First-principles data

As measured, ThBaO3 (phase not stated) has a density of 7.66 g/cm³ (given as specific gravity). At the DFT (LDA) level, ThBaO3 in No. 62 shows a density ρ of 7.97 g/cc.
At the DFT-r2SCAN level, CuMgP in No. 62 shows a density ρ of 4.48 g/cc, an energy above the convex hull of competing phases of -15 meV atom⁻¹ and an E_coh of 3.51 eV per atom.
At the r²SCAN+U+rVV10 level, Sr3MnTa2O9 in P-3m1 shows a density ρ of 6.92 g/cc and an energy above the convex hull of competing phases of -19 meV atom⁻¹.
According to DFT-PBE, Cs2CoSiO4 in I-4 has a density ρ of 4.93 g/cc, an energy above the convex hull of competing phases of 104 meV atom⁻¹ and an E_coh of 4.76 eV per atom.
At the r²SCAN+D4 level, LiGeI3 in P3m1 shows a density ρ of 4.38 g/cc and an energy above the convex hull of competing phases of 47 meV atom⁻¹.
At the r²SCAN+rVV10 level, SiP2 in No. 3 shows a density ρ of 2.74 g/cc, an energy above the convex hull of competing phases of 195 meV atom⁻¹, an E_coh of 3.95 eV per atom and a DOS at EF of 0.22 per eV per atom.
According to DFT-r2SCAN, Cs2NaLaP2 in P21/m has a density ρ of 3.78 g/cc, an energy above the convex hull of competing phases of 36 meV atom⁻¹ and an E_coh of 3.02 eV per atom.
Experimentally, SrI2O6 (P-1) has a density of 5.045 g/cm³ (288 K). According to r²SCAN+rVV10, SrI2O6 in No. 147 has a density ρ of 5.07 g/cc, an energy above the convex hull of competing phases of 45 meV atom⁻¹ and an E_coh of 3.59 eV per atom.
According to DFT-r2SCAN, Mo3Li4O8 in No. 160 has a density ρ of 5.26 g/cc, an energy above the convex hull of competing phases of -19 meV atom⁻¹ and an E_coh of 5.28 eV per atom.
According to r²SCAN+rVV10, ThNI in P-3m1 has a density ρ of 7.44 g/cc, an energy above the convex hull of competing phases of 112 meV atom⁻¹ and an E_coh of 6.15 eV per atom.
In the lab, LiN3 (monoclinic, C2/m) shows a density of 1.83 g/cm³. At the DFT-r2SCAN level, LiN3 in R-3m shows a density ρ of 1.86 g/cc, an energy above the convex hull of competing phases of 56 meV atom⁻¹ and an E_coh of 4.14 eV per atom.
At the DFT-r2SCAN level, CsLi2Mg2Sn2 in R-3m shows a density ρ of 3.40 g/cc, an energy above the convex hull of competing phases of 80 meV atom⁻¹, an E_coh of 2.25 eV per atom and a DOS at EF of 0.37 per eV per atom.